First-principles data

PET-MAD-S 1.6+D3(BJ) (machine-learned potential) predicts that rhombohedral PbZnSe₂ (space group R3m) has a Voigt–Reuss–Hill shear modulus of 12.21 GPa, an isotropic Young's modulus in the Voigt–Reuss–Hill (VRH) scheme of 31.34 GPa, an elastic stiffness constant C11 of 73.76 GPa, an elastic stiffness constant C12 of 25.49 GPa, an elastic stiffness constant C13 of 8.35 GPa and an elastic stiffness constant C33 of 24.12 GPa.